Computed values

At the DFT-HSE06 level, Cu2In2Te3S in C2 shows a computed band gap Eg of 0.99 eV.
At the DFT-r2SCAN level, Er2CuGe4O12 in P-1, No. 2 (remark: 4f moments left out; the magnetic order is undecided) shows a maximum local moment m_max of 0.70 μ_B and a magnetisation μ0M of 0.05 T.